- F at the Σ3 (112)[1-10] symmetric tilt grain boundary in bcc W, substituting on the most open W site, one solute atom per 0.74 nm²: r2SCAN (remark: this method missed its lab check) ΔE_seg (bulk W substitutional reference, negative = exothermic segregation) -0.22 eV